Calculated properties

When Hf2SnS5Se (space group P3m1) (-1.5% equibiaxial strain in (0001)) is calculated with HSE06+D3, the out-of-plane strain ε⊥ for the (0001) orientation is 0.685 %.

When Hf2InP (space group P63/mmc) (-0.75% equibiaxial strain in (0001)) is calculated with r2SCAN meta-GGA, the out-of-plane strain ε⊥ for the (0001) orientation is 0.737 %.